ordered Sn₀.₅Si₀.₅O₂ (space group P312, no. 149), +3% (0001) biaxial strain / HSE06+BSE / binding energy of the lowest direct exciton 0.993 eV / refractive index at 589 nm with excitons 1.674
BeO₂ (space group Pa3̄, no. 205) / HSE06+BSE / binding energy of the lowest direct exciton 2.163 eV / energy of the lowest bright exciton 4.945 eV / refractive index at 589 nm with excitons 1.907
CsCN (space group Cc, no. 9), pressurized to 0.5 GPa / HSE06+BSE / binding energy of the lowest direct exciton 2.434 eV / energy of the lowest bright exciton 4.114 eV / refractive index at 589 nm with excitons 1.615
Ag2TeCl6 (space group R-3), +1% biaxial strain in the (11-20) plane / HSE06+BSE / binding energy of the lowest direct exciton 0.883 eV / energy of the lowest bright exciton 2.686 eV / refractive index at 589 nm with excitons 2.369
CS2 (space group P42/mnm), at 4 GPa / G0W0+BSE / binding energy of the lowest direct exciton 1.094 eV / energy of the lowest bright exciton 3.367 eV / refractive index at 589 nm with excitons 2.243
ScHI2 (space group R3m), +4.5% shear strain between [1-100] and [0001] / HSE06+BSE / binding energy of the lowest direct exciton 0.414 eV / energy of the lowest bright exciton 2.865 eV / refractive index at 589 nm with excitons 2.925
CAl₄Cl₆O (space group R3m, no. 160), pressurized to 0.5 GPa / HSE06+BSE / binding energy of the lowest direct exciton 1.439 eV / energy of the lowest bright exciton 2.072 eV
orthorhombic tridymite (SiO₂) (space group C222₁, no. 20), [001], [100] shear strain component = +5.4% / HSE06+BSE / binding energy of the lowest direct exciton 1.341 eV / refractive index at 589 nm with excitons 1.524; vs experiment: unstrained SiO2 (tridymite): refractive index 1.47 (average); unstrained SiO2 (α-quartz, P3121): exciton binding energy 0.6 eV (single crystal, approximate, absorption edge minus first exciton peak)